KNaMgTe2 [P-1]
functional: DFT-PBE
volume per atom: 35.7 Å³ per atom

Sr2SeI2 [P-3m1]
functional: r2SCAN+rVV10
density ρ: 4.37 g/cm3
cohesive energy per atom: 4.00 eV per atom

Cs2NiO3 [Cmcm]
functional: a learned potential
relative energy of the lowest competing CSP structure (this crystal = 0, both MLIP-relaxed): -112 meV atom⁻¹

LaNiZn [Pnma]
functional: DFT-PBE
volume per atom: 19.9 Å³ per atom